crystal & space group & system & experimental value & method & remark & surface energy per unit area [J m⁻²] \\
\hline
Zr6CN5 & Cmmm & (010) surface, 20.6 Å film & - & MACE-MPA-0 (machine-learned potential) & - & 1.45 \\
double perovskite La2CoRuO6 & - & (010) facet, 8.6 Å thin film & - & PW91 & doubtful: it includes the strain energy of another functional's geometry & 1.24 \\
tetragonal SrPd2As2 & No. 139 & (100) facet, 4.4 Å thin film & - & SevenNet-0 (machine-learned potential) & - & 0.51 \\
monoclinic MgV2O6 & No. 12 & (110) facet, 9.8 Å thin film & - & LDA+U & doubtful: it includes the strain energy of another functional's geometry & 0.86 \\
tetragonal ordered W0.2Mo0.8 & No. 87 & (110) facet, 14.8 Å thin film & - & RPBE & doubtful: it includes the strain energy of another functional's geometry & 3.10 \\
rhombohedral ordered Mg0.5Zn0.5Te & No. 160 & (11-20) facet, 4.4 Å thin film & - & MACE-MPA-0+D3(BJ) (machine-learned potential) & - & 0.39 \\
orthorhombic W2C & No. 60 & (001) facet, 5.2 Å thin film & - & PET-OMat-S (machine-learned potential) & - & 2.98 \\
chalcopyrite ZnSnP2 & No. 122 & (110) facet, 7.9 Å thin film & - & PBE+D3 & doubtful: it includes the strain energy of another functional's geometry & 0.93 \\
rhombohedral ordered Ga0.25Al0.75As & No. 160 & (11-20) facet, 4.0 Å thin film & - & PBE+D3 & doubtful: it includes the strain energy of another functional's geometry & 0.76 \\
monoclinic LiSbSe2 & No. 11 & (010) facet, 11.5 Å thin film & - & DFT-PBE & doubtful & 0.05 \\
B1 HfC & - & (110) facet, 6.5 Å thin film & HfC (phase not stated): mean surface energy 2.13 J/m² (1723 K, multiphase equilibrium) & DFT (LDA) & - & 3.99 \\
hcp Ru & P63/mmc & (0001) surface, 10.6 Å film & - & DFT-PBEsol & - & 3.08 \\